Computed values

At the r²SCAN+rVV10 level, a free-standing (110) film of 8 cation layers cut from tetragonal (P42/nmc) ZrO2 (indexed on a 3.6 × 3.6 × 5.2 Å cell, with 2 × (O replaced by 2 F) on each face per 26 Å² cell) (remark: not checked against measurements) shows a parent bulk phase energy with the monoclinic (P21/c) bulk set to zero of 60.9 meV per cation.